Calculated properties

Task: estimate the PET-MAD-S 1.6 (machine-learned potential) result for InSn2 (space group P2).
Answer: formation energy 0.09 eV per atom

Q: What does GGA-PBE give for YMnO3 (space group No. 167)?
A: The formation energy is -2.58 eV per atom.

Task: estimate the PET-OMAD-S (machine-learned potential) result for CdHg2Te3 (space group Cm).
Answer: formation energy -0.21 eV per atom

Task: estimate the DFT-LDA result for Cd2CuGeO4 (space group No. 8) (remark: doubtful: it includes the strain energy of another functional's geometry).
Answer: formation energy -1.02 eV per atom

Task: estimate the GGA-PBEsol result for PtAs2O6 (space group P-31m).
Answer: formation energy -0.90 eV per atom

Q: What does GGA-PBEsol give for Ga5AlP6 (space group P3m1)?
A: The formation energy is -0.42 eV per atom.

Task: estimate the DFT-LDA result for Sc3AlB2N6 (space group No. 8).
Answer: formation energy -1.60 eV per atom

Task: estimate the SevenNet-l3i5+D3(BJ) (machine-learned potential) result for ZrSiO4 (space group No. 187).
Answer: formation energy -2.92 eV per atom
Experimentally, ZrSiO4 (phase not stated) has a formation enthalpy of -2022.1 kJ/mol (298 K).

Task: estimate the GGA-PBE result for Mo3Cr3Ga2 (space group R32) (remark: doubtful: it includes the strain energy of another functional's geometry).
Answer: formation energy -0.05 eV per atom

Task: estimate the vdW-DF result for Li2Mn3TaO8 (space group No. 12).
Answer: formation energy -2.39 eV per atom

Task: estimate the MACE-MPA-0 (machine-learned potential) result for alpha-MgSO4.
Answer: formation energy -2.13 eV per atom
In the lab, it shows a formation enthalpy of -1284.9 kJ/mol (298 K).

Q: What does DFT-LDA give for InGa7Se7S (space group P3m1) (remark: doubtful: it includes the strain energy of another functional's geometry)?
A: The formation energy is -0.57 eV per atom.